Computed values

According to HSE06 hybrid DFT, the Gd_Nb defect in A15 Nb3Pt (space group Pm-3n) (1 in 24) has a density of electronic states g(E) within roughly 0.4 eV on either side of the Fermi level of 0.734 states/eV per atom, a spin polarization near the Fermi level of 0.55 %, a net spin magnetization integrated over the cell of 6.213 μB and a maximum local spin moment of 7.114 μB.

At the HSE12s level, the Zr_Ti defect in TiS (space group P-6m2) (1 in 18) shows a density of electronic states g(E) within roughly 0.4 eV on either side of the Fermi level of 0.132 states/eV per atom.

According to DFT (PBEsol), La2Cu2O5 (space group Cm) has a density of electronic states g(E) within roughly 0.4 eV on either side of the Fermi level of 0.388 states/eV per atom, a spin polarization near the Fermi level of -21.39 % and a maximum local spin moment of 0.340 μB.

At the SOGGA level, the neutral Cu_i defect in LaY2Cu2Al7 (space group C2/m) (36-atom cell) shows a density of electronic states g(E) within roughly 0.4 eV on either side of the Fermi level of 0.389 states/eV per atom.